crystal & symmetry & system & theory & remark & calculated widest gap in the density of states around E$_F$ [eV] & calculated gap between the highest occupied and lowest unoccupied levels [eV] \\
\hline
MgHgS2 & I-42d & - & DFT-HSE06 & - & 2.260 & 2.260 \\
Pb5SnSSe5 & P1 & neutral Se vacancy (site 2 of 5), 36-atom cell & GW (G0W0@r2SCAN) & doubtful: the cells may differ in a second way, such as a distortion that only some of them made, so their differences needn't come from the stated change & 0.522 & 0.522 \\